compound & symmetry & case & functional & surface energy [J/m2] \\
\hline
SrCa (110) & P4/mmm, #123 & 11.5 Å thick layer & PET-OMat-S (machine-learned potential) & 0.33 \\
Fe2GaN3 & Imm2 & (010) surface, 4.7 Å film & PET-OMat-S (machine-learned potential) & 1.41 \\